When $\mathrm{Pd_{i}}$ in Ge$_{4}$SeS$_{3}$ (P$\bar{1}$, no. 2) (an ordered alloy) is calculated with DD-RSH-CAM (remark: a lower state may be missing; a charge may not be stable; this method missed its lab check on levels), the zero-phonon line for electron capture in charge state +1 is 1.18 eV, the E$_{rel}$ (e⁻ capture at q = +1) is 0.34 eV, the PL peak position for radiative electron capture by the +1 charge state is 0.84 eV and the luminescence band width at 300 K for capture of an electron by the defect with charge +1 is 0.32 eV.